First-principles data

Within r²SCAN+rVV10, the etch step CCl4(g) → CCl3 (on 1 Ag) + Cl (on 3 Ag) (CCl4 breaking its C-Cl bond) on (111)-oriented silver with a clean surface (in-plane supercell area: 1.15 nm2) is found to have a net Bader charge on the reacting Ag atom at the saddle point of 0.06 e, a net Bader charge on the reacting C atom at the saddle point of 0.46 e and a net Bader charge on the reacting Cl atom at the saddle point of -0.32 e.